First-principles data

Q: What does HSE06 give for Ag2HgSnS2Se2 (space group Fmm2)?
A: The computed widest gap near the Fermi level is 0.654 eV and the computed gap between filled and empty levels is 0.654 eV.

Task: estimate the r²SCAN result for Sn substituting for Ge (4-fold site) in La2Rh4ZnGe3 (space group C222) (1 in 9).
Answer: substitution energy 0.2 eV

Task: estimate the HLE17 result for the (100) surface of TaP (space group I41md) (9.9 Å film).
Answer: work function 5.5 eV

Task: estimate the TM result for beta1-Cu3Al (space group Fm-3m).
Answer: density of states within about 0.4 eV of the Fermi level 0.269 states/eV per atom

Task: estimate the PBEsol result for an O_i (q = 0) center in BeH2 (beryllium hydride) (space group I-42d) (48-atom cell, from the pure elements).
Answer: defect formation energy -3.9 eV

Q: What does r²SCAN give for the (10-11) facet of Co3Ni2 (space group R-3m) (6.3 Å film)?
A: The surface energy is 2.7 J/m².

Task: estimate the HSE06 result for the (110) facet of Pt2ZnSi2 (space group C2/m) (16.5 Å film) (remark: doubtful: it includes the strain energy of another functional's geometry).
Answer: surface energy 1.4 J/m²

Q: What does BEEF-vdW give for a V_Ir (q = 0) center in IrCo (space group I4_1/amd) (36-atom cell)?
A: The density of states within about 0.4 eV of the Fermi level is 1.320 states/eV per atom, the spin polarisation near the Fermi level is -17.82 % and the largest spin moment on one atom is 1.221 μB.